First-principles data

Crystal; Case; Method; Remark; Shift of the vacuum level by the adsorbate (relative to the adsorbate-free surface) [eV]
(001)-oriented anatase TiO2 after surface hydroxylation (4.7 × 10¹⁴ terminal OH groups/cm²); intact adsorbed InMe3, 0.78 nm⁻² coverage; r²SCAN on r²SCAN+rVV10 geometries; the real surface's full reconstruction is left out; -0.08
hydroxylated monoclinic HfO2(-111) slab carrying 2.3 terminal OH groups, 2.3 bridging OH groups and 2.3 H2O molecules per square nanometer of surface; adsorbed product of the step O-H* + Zr(NMe2)4 → O-Zr(NMe2)3* + HNMe2, 0.76 nm⁻² coverage; r²SCAN on r²SCAN+rVV10 geometries; the product may have lower forms; -0.45
hydroxylated hexagonal La2O3(0001) (10.0 OH/nm²); adsorbed product of the step O-H* + ZnEt2 → O-ZnEt* + C2H6, 0.83 nm⁻² coverage; r²SCAN on r²SCAN+rVV10 geometries; "one of several forms of this termination; the surface is metastable, as it has a lower form; the product may have lower forms"; 0.52
bare β-Si3N4 (10-10) surface; intact adsorbed MeOH, 0.76 nm⁻² coverage; r²SCAN on r²SCAN+rVV10 geometries; -; -1.35
silicon (111) surface with one OH bonded to every outermost atom; reacted InMe3 (split into C2H7InO (with OH from the slab, with no bond to the surface) and CH3 (on Si)), 0.87 nm⁻² coverage; r²SCAN on r²SCAN+rVV10 geometries; "an idealized termination; other products may be lower"; -0.46
ZrO2(-111) (monoclinic, clean surface); intact adsorbed W(CO)6, 0.75 nm⁻² coverage; r²SCAN on r²SCAN+rVV10 geometries; -; 0.57
Si0.5Ge0.5(100)-(2×1) with the dangling bond of every dimer atom saturated by one H; adsorbed product of the step Si-H* + AlMe3 → Si-AlMe2* + CH4, 0.82 nm⁻² coverage; r²SCAN on r²SCAN+rVV10 geometries; "one random arrangement of the alloy; the product may have lower forms"; -0.23
clean hexagonal 4H-SiC(11-20); reacted SiMe3(NMe2) (split into C4H12NSi (on C and Si) and CH3 (on Si)), 0.93 nm⁻² coverage; r²SCAN on r²SCAN+rVV10 geometries; other products may be lower; -1.48
non-crystalline Al2O3 carrying 7.2 fluorine atoms per nm² of surface; intact adsorbed Pt(MeCp)Me3, 0.90 nm⁻² coverage; r²SCAN on r²SCAN+rVV10 geometries; "one small patch, and a learned potential made the glass; the surface is metastable, as it has a lower form"; -0.97
GaAs(110) (clean surface); intact adsorbed Ta(NMe2)5, 0.74 nm⁻² coverage; r²SCAN on r²SCAN+rVV10 geometries; -; -1.15
AlN(10-10) with one OH on each surface Al atom and one H on each surface N atom; intact adsorbed GaMe3, 1.08 nm⁻² coverage; r²SCAN on r²SCAN+rVV10 geometries; the surface is metastable, as it has a lower form; 0.57